DFT results

| Formula | Symmetry | System | Method | Result |
|---|---|---|---|---|
| KNa2GaS3 | P21/c | - | HSE06 hybrid DFT | calculated direct gap Eg^dir 4.04 eV; calculated E_gap with SO coupling 3.96 eV |
| Ba3Al2Ge3 | Cmcm | - | r2SCAN meta-GGA | bulk modulus 33 GPa |
| Ag2AlBS4 | I-4 | temperature: 300 | DFT (PBEsol) | c-axis lattice thermal conductivity at 300 K (BTE, PBEsol) 1.13 W m-1 K-1 |
| Y5Zr3N8 | R-3m | - | r2SCAN meta-GGA | 300 K resistivity of 8-nm-wide square nanowires from r2SCAN, corrected for spin-orbit interaction where applicable 34.0 uOhm cm; electron Drude lifetime τD at T = 300 K from r2SCAN, with spin–orbit correction if any 10.5 fs; phonon-limited resistivity at 77 K from the Ziman formula (r2SCAN, including any spin-orbit correction) 0.88 uOhm cm; r2SCAN plasma energy including any spin-orbit correction 5.56 eV; temperature coefficient of resistivity (TCR) due to electron-phonon scattering at 300 K 0.469 % per K; resistivity along the most resistive direction divided by that along the least resistive (r²SCAN, any spin-orbit correction included) 1.02 |